Computed values

r2SCAN+U gives V₆O₇F₅ in #1 an elastic constant (C11) of 227 GPa, an elastic constant (C12) of 149 GPa, an elastic constant (C13) of 136 GPa, an elastic constant (C22) of 263 GPa, an elastic constant (C23) of 121 GPa and an elastic constant (C33) of 311 GPa.
DFT (r2SCAN) gives ScHf₂Fe₄Ge₄ in #71 a mean Bader basin volume (Sc) of 11.4 Å³, a mean Bader basin volume (Hf) of 14.2 Å³, a mean Bader basin volume (Fe) of 13.3 Å³ and a mean Bader basin volume (Ge) of 19.3 Å³.
DFT (r2SCAN) gives NiPt3 in Pnma a density of 18.5 g/cm³.
DFT (r2SCAN) gives Ca₂RhSbO₆ in #14 a gap slope with pressure of 20.1 meV/GPa, a theoretical gap slope with log volume of -3.49 eV, a theoretical least direct gap slope with log volume of -3.44 eV and a hydrostatic bulk modulus of 174 GPa.
r2SCAN+U+rVV10 gives C₂H₁₂Fe₂N₂O₁₀P₂ in #14 a Neel temperature of 23 K, a mean field temperature of 59 K, a Curie Weiss temperature of -64 K, a magnon bandwidth of 6.1 meV and a fastest magnon speed of 2.7 km/s.
DFT (r2SCAN) predicts that TiTaNb₂ in #123 has a unscreened plasma energy of free electrons of 6.82 eV, a least unscreened plasma energy over polarisations of 6.76 eV, a lowest plasmon of 13.71 eV, a plasmonic quality −ε1/ε2 at 633 nm of 0.51, a sunlight absorbed by an opaque piece of 32 % and a daylight through a 10 nm film of 35 %.
DFT (r2SCAN) predicts that LaRhAg in #63 has an absorption of a small sphere in water (400 to 700 nm) of 15 μm²/μm³ and an absorption of a small sphere in water (700 to 1350 nm) of 5.3 μm²/μm³.
DFT (r2SCAN) predicts that Ca₃Ga₂ in #15 has a mean Bader charge (Ca) of 1.27 e and a mean Bader charge (Ga) of -1.90 e.